Q: What does HSE06 hybrid DFT give for the V_C–N_C complex in diamond (C) (charge -2, spin 1/2, about Cs symmetry, nucleus: C with 4 C at 1.51 to 1.56 Å, 1.51 Å from the atom with the most spin, mean of 2 alike)?
A: The isotropic ¹³C hyperfine coupling constant is -9.15 MHz, the ¹³C anisotropic hyperfine parameter b (A∥ = a + 2b) is 1.71 MHz, the spin density integrated over the atom's Voronoi cell is 0.006 electrons, the integrated s spin density inside the atomic PAW sphere is -0.001 electrons and the p-orbital spin population in the atom's PAW sphere is -0.006 electrons.